Computed values

compound, space group, functional, remark, formation energy [eV per atom]
BAl2PAs2, P3m1, DFT-PBEsol, -, -0.17
Sr4Cl7F, No. 215, DFT (LDA), -, -2.86
intermetallic Hf2Ir, No. 140, DFT (LDA), -, -0.68
intermetallic Ta2RhCu, No. 139, DFT (LDA), doubtful: it includes the strain energy of another functional's geometry, -0.15